Computed values

RuZrTi2N4 in #187, same cell size and shape as Ti2MoRuN4 by r2SCAN -> average nearest-neighbor distance ⟨d_NN⟩ 2.110 Å, ⟨d_NN⟩ (Zr site, 6-fold coordination) 2.251 Å